bare Co(0001) surface, inhibitor layer of (dimethylamino)trimethylsilane (bound by SiMe3(NMe2) → SiC5H14N* + ½ H2), 1.47 nm² supercell / rev-vdW-DF2//r²SCAN+rVV10 (remark: r2SCAN+rVV10 missed its lab check on layers' densities and losses) / saturation coverage θ_sat (filled until no sites remain or further molecules gain over 0.5 eV less than the first) 2.0 molecules per nm²
bare TiN(100), inhibitor layer of butanoic acid (bound by nPrCOOH → C4H7O2* + ½ H2), 1.78 nm² cell / rev-vdW-DF2//r²SCAN+rVV10 (remark: r2SCAN+rVV10 missed its lab check on layers' densities and losses; its electronic state is in doubt) / saturation coverage θ_sat (filled until no sites remain or further molecules gain over 1.6 eV less than the first) 5.6 molecules per nm²
amorphous Al2O3 with 7.2×10¹⁴ OH/cm², inhibitor layer of dichlorodimethylsilane (bound by SiMe2Cl2 + H* → SiC2H6Cl* + HCl), 1.11 nm² supercell / r²SCAN+rVV10 (remark: this method missed its lab check on layers' densities and losses; one patch of a glass that a learned potential made; the slab has a lower form) / saturation coverage θ_sat (filled until no sites remain or further molecules gain over 1.0 eV less than the first) 3.6 molecules per nm²
methylated a-SiO2 slab modeling SiOCH, bearing 2.8 Si-CH3 groups and 1.4 OH groups per nm², inhibitor layer of ethanol (bound by EtOH → C2H5O* + H*, opening a bond of the surface), 1.45 nm² supercell / ωB97M-V//r²SCAN+rVV10 (remark: r2SCAN+rVV10 missed its lab check on layers' densities and losses; one patch of a glass that a learned potential made; sensitive to the site; the slab may have a lower form; this layer may not form) / saturation coverage θ_sat (filled until no sites remain or further molecules gain over 0.8 eV less than the first) 3.4 molecules per nm²
bare W(110), inhibitor layer of pyrrole (bound by pyrrole → C4H4N* + ½ H2), 1.48 nm² cell / optB88-vdW//r²SCAN+rVV10 (remark: r2SCAN+rVV10 missed its lab check on layers' densities and losses; the full layer is unfavourable at 200 °C and 100 Pa) / saturation coverage θ_sat (filled until no sites remain or further molecules gain over 2.0 eV less than the first) 4.7 molecules per nm²
bare Mo(110) surface, inhibitor layer of trimethoxy(propyl)silane (bound by Si(nPr)(OMe)3 → SiC5H13O2* + CH2O* + ½ H2), 1.54 nm² supercell / r²SCAN+rVV10 (remark: this method missed its lab check on layers' densities and losses; the first product reacted further) / saturation coverage θ_sat (filled until no sites remain or further molecules gain over 1.5 eV less than the first) 2.0 molecules per nm²
amorphous WO3 slab with a surface OH density of 4.1 per nm², modeling the native oxide on tungsten, inhibitor layer of acetylacetone (enol) (bound by Hacac → C5H7O2* + H*), 1.46 nm² supercell / r²SCAN+rVV10 (remark: this method missed its lab check on layers' densities and losses; one more molecule would fit; one patch of a glass that a learned potential made; this layer may not form) / saturation coverage θ_sat (filled until no sites remain or further molecules gain over 0.5 eV less than the first) 0.7 molecules per nm²
bare Cu(111) surface, inhibitor layer of butanethiol (bound by BuSH → C4H9S* + ½ H2), 1.48 nm² supercell / RPBE//r²SCAN+rVV10 (remark: r2SCAN+rVV10 missed its lab check on layers' densities and losses) / saturation coverage θ_sat (filled until no sites remain or further molecules gain over 1.1 eV less than the first) 6.1 molecules per nm²
bare Ru(0001) surface, inhibitor layer of CF3COOH (bound by CF3COOH → C2O2F3* + ½ H2), 1.57 nm² supercell / r²SCAN+rVV10 (remark: this method missed its lab check on layers' densities and losses) / saturation coverage θ_sat (filled until no sites remain or further molecules gain over 1.1 eV less than the first) 6.3 molecules per nm²
amorphous HfO2 with 6.7 OH per nm², inhibitor layer of diethyl disulfide (bound by Et2S2 → Et2S2*), 1.19 nm² cell / ωB97M-V//r²SCAN+rVV10 (remark: r2SCAN+rVV10 missed its lab check on layers' densities and losses; one more molecule would fit; one patch of a glass that a learned potential made; this layer may not form) / saturation coverage θ_sat (filled until no sites remain or further molecules gain over 0.5 eV less than the first) 0.8 molecules per nm²
amorphous Si3N4 with 4.3×10¹⁴ cm⁻² NH2 and 4.3×10¹⁴ cm⁻² NH, inhibitor layer of (3-aminopropyl)triethoxysilane (bound by APTES → SiC9H22NO3* + H*, opening a bond of the surface), 1.16 nm² supercell / HSE06-D3(BJ)//r²SCAN+rVV10 (remark: r2SCAN+rVV10 missed its lab check on layers' densities and losses; one patch of a glass that a learned potential made; sensitive to the site; the slab has a lower form; this layer may not form) / saturation coverage θ_sat (filled until no sites remain or further molecules gain over 0.5 eV less than the first) 1.7 molecules per nm²
hydroxylated monoclinic ZrO2(-111) with 4.5 bridging OH nm⁻², inhibitor layer of butanal (bound by butanal + H* → C4H9O*), 1.33 nm² supercell / HSE06-D3(BJ)//r²SCAN+rVV10 (remark: r2SCAN+rVV10 missed its lab check on layers' densities and losses) / saturation coverage θ_sat (filled until no sites remain or further molecules gain over 0.5 eV less than the first) 3.0 molecules per nm²
amorphous TiO2 with 4.1×10¹⁴ OH/cm², inhibitor layer of (dimethylamino)trimethylsilane (bound by SiMe3(NMe2) + H* → SiC3H9* + C2H7N), 1.46 nm² supercell / ωB97M-V//r²SCAN+rVV10 (remark: r2SCAN+rVV10 missed its lab check on layers' densities and losses; one patch of a glass that a learned potential made) / saturation coverage θ_sat (filled until no sites remain or further molecules gain over 0.7 eV less than the first) 3.4 molecules per nm²